TbIrGa3(110) (Pm-3m) by the study of adsorption in HSE06+D4 (starting from r2SCAN's structures) (remark: on one of two sides that nearly tie) → H adsorption energy (HSE06+D4) -0.62 eV, HSE06-D4 adsorption energy of H relative to that of S 1.86 eV
Zn2InGaO5(10-10) (P6_3/mmc) by the study of adsorption in HSE06+D4 (starting from r2SCAN's structures) (remark: at this coverage) → H adsorption energy (HSE06+D4) 0.20 eV
HgZnSeS(11-20) (R3m) by the study of adsorption in HSE06+D4 (starting from r2SCAN's structures) → H adsorption energy (HSE06+D4) 0.86 eV
HfZr3N4(100) (Pm-3m) by the study of adsorption in HSE06+D4 (starting from r2SCAN's structures) (remark: on one of two sides that nearly tie) → H adsorption energy (HSE06+D4) -0.47 eV, Cl adsorption energy (HSE06+D4) -2.56 eV, HSE06-D4 adsorption energy of H relative to that of Cl 2.09 eV
MgCrO4(011) (Cmcm) by the study of adsorption in HSE06+D4 (starting from r2SCAN's structures) → H adsorption energy (HSE06+D4) -1.03 eV
NaCl-type BaO(100) by the study of adsorption in HSE06+D4 (starting from r2SCAN's structures) → H adsorption energy (HSE06+D4) 0.30 eV
CaZn2In(001) (Pmma) by the study of adsorption in HSE06+D4 (starting from r2SCAN's structures) → H adsorption energy (HSE06+D4) -0.26 eV, HSE06-D4 adsorption energy of CO -0.49 eV, E_ads(H) − E_ads(CO) (HSE06+D4) 0.23 eV
HfReSi(11-21) (P-62m) by the study of adsorption in HSE06+D4 (starting from r2SCAN's structures) (remark: on one of two sides that nearly tie) → H adsorption energy (HSE06+D4) -1.53 eV
SrZnAsF(102) (P4/nmm) by the study of adsorption in HSE06+D4 (starting from r2SCAN's structures) (remark: at this coverage) → H adsorption energy (HSE06+D4) 0.99 eV
Ta6SnSb(211) (Pm-3) by the study of adsorption in HSE06+D4 (starting from r2SCAN's structures) → H adsorption energy (HSE06+D4) -1.08 eV, HSE06-D4 adsorption energy of OH -1.83 eV, E_ads(H) − E_ads(OH) (HSE06+D4) 0.74 eV
Hf6In2N(10-10) (P-3m1) by the study of adsorption in HSE06+D4 (starting from r2SCAN's structures) → H adsorption energy (HSE06+D4) -1.20 eV, N adsorption energy (HSE06+D4) -3.19 eV, HSE06-D4 adsorption energy of H relative to that of N 1.98 eV
Ti3MoB4(101) (Pm) by the study of adsorption in HSE06+D4 (starting from r2SCAN's structures) → H adsorption energy (HSE06+D4) -1.608 eV
La2Sn2O7 pyrochlore(110) by the study of adsorption in HSE06+D4 (starting from r2SCAN's structures) → H adsorption energy (HSE06+D4) -1.461 eV
Hf2TiN2 (C2/m), (010) surface by the study of adsorption in HSE06+D4 (starting from r2SCAN's structures) → H adsorption energy (HSE06+D4) -1.08 eV
Ca2NiWO6(010) (P2_1/c) by the study of adsorption in HSE06+D4 (starting from r2SCAN's structures) → H adsorption energy (HSE06+D4) -0.13 eV
LaMo6Se8(11-20) (R-3) by the study of adsorption in HSE06+D4 (starting from r2SCAN's structures) → H adsorption energy (HSE06+D4) -0.08 eV
HfNb3C4 (R-3m), (01-18) surface by the study of adsorption in HSE06+D4 (starting from r2SCAN's structures) → H adsorption energy (HSE06+D4) -0.14 eV
TiNb5C4 (C2/m), (11-2) surface by the study of adsorption in HSE06+D4 (starting from r2SCAN's structures) → H adsorption energy (HSE06+D4) -1.28 eV, N adsorption energy (HSE06+D4) -4.47 eV, HSE06-D4 adsorption energy of H relative to that of N 3.186 eV
anti-NiAs-type NbN(10-10) by the study of adsorption in HSE06+D4 (starting from r2SCAN's structures) → H adsorption energy (HSE06+D4) -1.11 eV, S adsorption energy (HSE06+D4) -3.18 eV, HSE06-D4 adsorption energy of H relative to that of S 2.07 eV
GaAlSb2(11-20) (R3m) by the study of adsorption in HSE06+D4 (starting from r2SCAN+rVV10's structures) (remark: at this coverage) → H adsorption energy (HSE06+D4) 0.43 eV
KSnO2(010) (P-1) by the study of adsorption in HSE06+D4 (starting from r2SCAN+rVV10's structures) (remark: at this coverage) → H adsorption energy (HSE06+D4) 1.08 eV
ScGe2(111) (Cmcm) by the study of adsorption in HSE06+D4 (starting from r2SCAN's structures) → H adsorption energy (HSE06+D4) -0.01 eV, S adsorption energy (HSE06+D4) -1.68 eV, HSE06-D4 adsorption energy of H relative to that of S 1.68 eV
Nb3AlC2(10-10) (P6_3/mmc) by the study of adsorption in HSE06+D4 (starting from r2SCAN's structures) → H adsorption energy (HSE06+D4) -0.74 eV, N adsorption energy (HSE06+D4) -1.83 eV, HSE06-D4 adsorption energy of H relative to that of N 1.10 eV
monoclinic LaCu6(110) by the study of adsorption in HSE06+D4 (starting from r2SCAN's structures) → H adsorption energy (HSE06+D4) -0.64 eV